compound, space group, case, theory, remark, result
amorphous gallium zinc oxide with an atomic Ga:Zn ratio of 2:1, -, "Ga atom (bonded to 4 O; 3.61 Å from the defect) at interstitial H (charge +1; as a hydroxyl; nearest metals Ga at 2.3 Å, Zn at 2.6 Å, Zn at 2.6 Å, Ga at 3.1 Å and Zn at 3.1 Å)", HSE06 on r2SCAN geometries, such values missed their lab check; a learned potential made the glass, ⁷¹Ga NMR quadrupolar coupling parameter C_Q 22.3 MHz
F-modified Cu(111) (6.1 F nm⁻² added to the bare surface), -, "recoil ejection of CuF from the surface, collective kick of the CuF unit (shared ligands in) along the surface normal, outward, 9 Cu–Cu and 2 F–Cu bonds to the surface, Cu at −1.44 Å relative to the highest atom, 0.66 nm² cell, 0 K, one 5.356 eV trajectory", r2SCAN molecular dynamics, "may be off, as the trajectory didn't conserve energy well", surface-normal KE of CuF at 145.53 fs 1.11 eV; surface-normal KE of CuF at 181.49 fs 0.83 eV; surface-normal KE of CuF at 217.45 fs 0.68 eV
Al1 N1, -, "antisite Al on the N sublattice (AlN), N↑ − N↓ equivalent to 1 μB at q = -1 and 0 μB at q = -2", DFT (r2SCAN), this method missed its lab check, (−/2−) level relative to the valence band maximum 4.17 eV; (−/2−) level's depth below the conduction band minimum 0.74 eV
ZrSiO4, I41/amd, "La on Zr's site, charge +1, spin 1, about C1 symmetry", hybrid DFT (HSE06), the defect's images may have set the spin's place, integrated spin density summed over all La sites 0.01 electrons; integrated spin density summed over all O sites 2.06 electrons; integrated spin density summed over all Si sites -0.03 electrons; integrated spin density summed over all Zr sites -0.04 electrons